DFT results

- MoReS3Se (space group P3m1), -3% biaxial strain in the (0001) plane: PBE+D3(BJ) atomic volume 16.8 Å³ per atom
- L21 Rh2CuSn: r²SCAN (remark: without LO-TO splitting) top zone-centre optical mode 210 cm⁻¹
- 1T'-TaTe2 (space group C2/m): PET-OMAD-S (machine-learned potential) (remark: doubtful: it includes the strain energy of another functional's geometry) formation enthalpy -0.37 eV atom⁻¹
- CdS (space group P-6m2): SevenNet-0 (machine-learned potential) (remark: doubtful: it includes the strain energy of another functional's geometry) formation enthalpy -0.37 eV atom⁻¹ [expt.: CdS (P63mc): formation enthalpy = -144 kJ/mol (298 K)]
- delta-Al3Ni2, -0.8% uniaxial strain along [0001]: GGA-PBE average transverse strain 0.141 %
- ZrV5CN5 (space group P3m1), +2% biaxial strain in the (0001) plane, other dimensions held: GGA-PBEsol N(E) within ~0.4 eV of E_F 0.500 states/eV per atom, elastic strain energy 15.69 meV per atom, mean in-plane normal stress in the tension-positive convention 13.56 GPa
- Y6ScInN8 (space group C2/m): GGA-PBE atomic volume 14.1 Å³ per atom
- WMo3Te8 (space group Imm2), -2.25% uniaxial strain along [100]: rev-vdW-DF2 lattice constant a 3.456 angstrom, cell length b 28.27 angstrom, c lattice constant 6.148 angstrom, theoretical density 8.255 g/cm^3, mean nearest-neighbor separation 2.721 angstrom, shortest Mo–neighbor distance in the first coordination shell 2.720 angstrom
- BeY2P2S (space group P-6m2): PBE0@PBE computed E_g^dir 2.953 eV
- LaAlTe3 (space group P3m1): PBE+D3(BJ) compression modulus 29 GPa
- Ga2AlN3 (space group P3m1), -1% uniaxial strain along [11-20]: GGA-PBEsol atomic volume 11.0 Å³ per atom
- NdS (space group Fm-3m): PBE+U net spin moment 1.59 μB per atom
- Ga3AlN3P (space group Cm): GGA-PBEsol shortest Al–neighbor distance in the first coordination shell 1.940 angstrom, longest Al bond length in the first coordination shell 1.951 angstrom
- CdSn3O4 (space group P4mm): r²SCAN electron band mass 1.02 m_0
- AuCd (space group P-6m2): GGA-PBE N(E) within ~0.2 eV of E_F 0.322 states/eV per atom, G_Hill 16.87 GPa, aggregate Young's modulus Y (VRH) 47.29 GPa, single-crystal elastic constant C11 81.85 GPa, single-crystal elastic constant C12 67.10 GPa, single-crystal elastic constant C13 88.41 GPa
- IrCu3 (space group Cmmm): LDA (remark: doubtful: it includes the strain energy of another functional's geometry) formation enthalpy 0.16 eV atom⁻¹
- Li2PtOsO6 (space group R-3), -3% biaxial strain in the (0001) plane: GGA-PBE atomic volume 9.8 Å³ per atom
- BP (space group Fmm2): optB88-vdW min. optical phonon freq. at Γ (imag. as negative) 188.8 cm⁻¹
- Sr2BiNbO6 (space group Pmm2), at 4 GPa: GGA-PBE electron band mass 1.58 m_0
- Sc2PbTiO6 (space group P4/mmm): GGA-PBE atomic volume 12.9 Å³ per atom
- SnO2 (space group Pbcn), on the lattice of TiO2: GGA-PBE electron band mass 0.23 m_0 [expt.: unstrained SnO2 (P42/mnm): electron mass = 0.3 m_e (density-of-states)]
- Bi2Te2Se (space group R3m): rev-vdW-DF2 electron band mass 0.10 m_0
- CsFeMo2O8 (space group P-3m1): PBE+U atomic volume 20.0 Å³ per atom
- TiO2 (space group I41/amd), on the lattice of HfO2: GGA-PBEsol directional harmonic mean hole mass ⟨1/m_h*⟩⁻¹ 1.062 m_0 [expt.: unstrained TiO2 (anatase, I41/amd): hole mass = 0.8 m_e]